We ran DFT (PBE) on Ta3Nb2VN6 in P-6 (+1% [0001] uniaxial strain, lateral dimensions fixed) and found that its DOS within ~0.4 eV of EF is 0.176 states/eV per atom, its strain energy is 2.043 meV per atom and its stress along the uniaxial loading direction (positive for tension) is 5.973 GPa. We ran DFT-LDA on PbSi2C2Sn in P3m1 (uniaxial strain ε = -1.2% along [0001]) (remark: doubtful) and found that its DOS within ~0.4 eV of EF is 0.259 states/eV per atom. When Ta2Si2CGe3 in Cmm2 (at p = 12 GPa) is calculated with DFT (r2SCAN), the DOS within ~0.4 eV of EF is 0.365 states/eV per atom. When Hf2CN in C2/m (ordered variant in R-3m) is calculated with r²SCAN+rVV10, the DOS within ~0.4 eV of EF is 0.216 states/eV per atom. When CrVAs2Cl2 in P-6m2 (uniaxial strain ε = -0.5% along [11-20]) is calculated with DFT-LDA (remark: doubtful), the DOS within ~0.4 eV of EF is 0.646 states/eV per atom. We ran PBE+D3(BJ) on ReVS4 in P-3m1 and found that its DOS within ~0.4 eV of EF is 0.692 states/eV per atom, its electron spin polarization in an energy window around EF is -5.13 % and its maximum site-projected spin moment is 0.452 Bohr magnetons. When Na2LiNi3O6 in P-1 (-3% biaxial strain in the (010) plane) is calculated with DFT (PBE), the DOS within ~0.4 eV of EF is 0.320 states/eV per atom, the electron spin polarization in an energy window around EF is 93.85 % and the maximum site-projected spin moment is 0.838 Bohr magnetons. We ran DFT (PBEsol) on HfZr2NbO8 in P-4m2 (+1.5% biaxial strain in the (110) plane) (remark: doubtful) and found that its DOS within ~0.4 eV of EF is 0.254 states/eV per atom. When Ta2W4CN5 in P3m1 is calculated with DFT (r2SCAN), the DOS within ~0.4 eV of EF is 0.346 states/eV per atom. We ran DFT (PBE) on La7Ni3 in P63mc (+2% (10-10) biaxial strain, out-of-plane dimension fixed) and found that its DOS within ~0.4 eV of EF is 1.215 states/eV per atom, its strain energy is 5.881 meV per atom and its mean in-plane normal stress in the tension-positive convention is 1.575 GPa. When Ir5Sn7 in I4mm is calculated with LAK (remark: doubtful), the DOS within ~0.4 eV of EF is 0.301 states/eV per atom. We ran DFT (r2SCAN) on W2Mo5N7 in P-6m2 (+3% (0001) biaxial strain, out-of-plane dimension fixed) and found that its DOS within ~0.4 eV of EF is 0.612 states/eV per atom and its mean in-plane normal stress in the tension-positive convention is 21.91 GPa. When CoNi4Si10 in R-3m (uniaxial strain ε = +1% along [0001]) is calculated with DFT (PBEsol), the DOS within ~0.4 eV of EF is 0.234 states/eV per atom, the strain energy is 1.009 meV per atom and the stress along the uniaxial loading direction (positive for tension) is 2.425 GPa. We ran DFT (PBEsol) on MgCo6Ge6 in P6/mmm and found that its DOS within ~0.4 eV of EF is 0.564 states/eV per atom. When AlBP2 in C2/m (+2% [010] uniaxial strain, lateral dimensions fixed) is calculated with rev-vdW-DF2, the DOS within ~0.4 eV of EF is 0.083 states/eV per atom, the strain energy is 4.454 meV per atom and the stress along the uniaxial loading direction (positive for tension) is 4.662 GPa. When TiVSi2 in Pmm2 is calculated with WC, the DOS within ~0.4 eV of EF is 0.701 states/eV per atom. When ScBa2Ag3O7 in Pmmm (at 8 GPa) is calculated with DFT (PBE), the DOS within ~0.4 eV of EF is 0.172 states/eV per atom. We ran DFT (PBE) on Li2V3NbO8 in R-3m and found that its DOS within ~0.4 eV of EF is 0.485 states/eV per atom and its electron spin polarization in an energy window around EF is 66.49 %. When Mo5B2Si T2 phase is calculated with DFT (r2SCAN), the DOS within ~0.4 eV of EF is 0.597 states/eV per atom. When Li2MnTa3O8 in R3m is calculated with DFT (PBEsol), the DOS within ~0.4 eV of EF is 0.289 states/eV per atom, the electron spin polarization in an energy window around EF is 5.46 % and the maximum site-projected spin moment is 4.124 Bohr magnetons. We ran DFT-LDA on MgCo6Sn6 in P6/mmm and found that its DOS within ~0.4 eV of EF is 0.959 states/eV per atom. We ran MS2 on Ga3N2P in P3m1 (under biaxial strain of +2.4% in the (0001) plane) and found that its DOS within ~0.4 eV of EF is 0.038 states/eV per atom. We ran DFT (PBE) on Ti2Nb3VN6 in Cm (-3% biaxial strain in the (001) plane, other dimensions held) and found that its DOS within ~0.4 eV of EF is 0.438 states/eV per atom, its strain energy is 43.46 meV per atom and its mean in-plane normal stress in the tension-positive convention is -24.83 GPa. We ran DFT (PBEsol) on RuPtPd4Si6 in I-42m and found that its DOS within ~0.4 eV of EF is 0.579 states/eV per atom.